Computed values

We ran DFT-r2SCAN on CaLaSi2 (Cmcm) and found that its calculated band gap is 0.0 eV.
We ran DFT-r2SCAN on FeGa3 (P4_2/mnm) and found that its calculated band gap is 0.6 eV.
We ran DFT-HSE06 on Rb2PtAs2 (Cmcm) and found that its calculated band gap is 1.2 eV.
When Ac2ClF5 (Immm) is calculated with DFT-HSE06, the calculated band gap is 7.4 eV.
When LaMnRuSi2 (I-4m2) is calculated with DFT-HSE06, the calculated band gap is 0.0 eV.
We ran DFT-r2SCAN on AgCu2S4Si (I-42m) and found that its calculated band gap is 0.0 eV.
We ran DFT-HSE06 on BiNpTe (P4/nmm) and found that its calculated band gap is 0.0 eV.
When NpO8RbS2 (P2_1/c) is calculated with DFT-HSE06, the calculated band gap is 4.1 eV.